{"compound": "Cu2NaAsSe4", "space_group": "#111", "method": "PET-OMAD-S (machine-learned potential)", "ΔHf [eV atom⁻¹]": -0.16}
{"compound": "CS2", "space_group": "#136", "system": "under an applied pressure of 6 GPa", "method": "HISS", "calculated E_gap [eV]": 2.86}
{"compound": "GaMnNi2", "space_group": "#225", "method": "PBEsol", "mean density of states in a window of roughly ±0.2 eV centred on EF [states/eV per atom]": 0.675, "mean Fermi speed [10⁵ m/s]": 4.183, "spin polarization ratio near the Fermi energy [%]": -31.52, "maximum local spin moment [μB]": 3.207, "experiment": "ordered moment = 2.74 μB (L2_1, for Mn, extrapolated to 0 K, polarised neutron scattering)"}
{"compound": "ordered AuCd0.5Zn0.5", "space_group": "#123", "system": "relaxed from Cmmm", "method": "r2SCAN", "remark": "doubtful", "mean Fermi speed [10⁵ m/s]": 14.69, "relative energy E_rel (reference: P4/mmm structure) [meV atom⁻¹]": 51.22}
{"compound": "TiRuCu", "space_group": "I4mm", "method": "PBEsol", "mean density of states in a window of roughly ±0.2 eV centred on EF [states/eV per atom]": 0.911, "mean Fermi speed [10⁵ m/s]": 2.324, "G_Hill [GPa]": 68.95, "Young's modulus (Voigt–Reuss–Hill average) [GPa]": 185.0, "C11 [GPa]": 276.3, "C12 [GPa]": 172.4}
{"compound": "Al5Ga2P4As3", "space_group": "#160", "system": "(10-10)-plane biaxial strain: +1.5%, cell clamped out of plane", "method": "HSE06", "calculated smallest valence-to-conduction band gap at the same k-point [eV]": 2.358, "strain-induced change in total energy [meV atom⁻¹]": 5.833, "half-trace of the in-plane stress tensor (compression negative) [GPa]": 2.881}
{"compound": "Sc5Ni", "space_group": "C2/m", "system": "at 8 GPa", "method": "r2SCAN", "mean density of states in a window of roughly ±0.2 eV centred on EF [states/eV per atom]": 1.103}
{"compound": "TiPbO3", "space_group": "#160", "system": "keeping the PbHfO3 lattice", "method": "PBEsol", "median of the energy distribution of optical transitions [eV]": 5.599}
{"compound": "Pd9MnTa2", "space_group": "#139", "system": "-1.2% strain applied along the [100] axis", "method": "MACE-MPA-0 (machine-learned potential)", "remark": "not the ground state", "cell volume per atom [Å³/atom]": 15.4}
{"compound": "InSnCu2", "space_group": "P-3m1", "system": "P-3m1 order with 75% unlike pairs", "method": "BEEF-vdW", "remark": "doubtful: it includes the strain energy of another functional's geometry", "ΔHf [eV atom⁻¹]": 0.05}
{"compound": "Rb2TeO2F4", "space_group": "I4/m", "method": "HSE06", "remark": "doubtful: two programs disagree under PBEsol", "cell volume per atom [Å³/atom]": 20.0}
{"compound": "MoPb3O6", "space_group": "#12", "system": "(001) in-plane biaxial strain of -3%", "method": "HSE12s", "calculated E_gap [eV]": 2.16}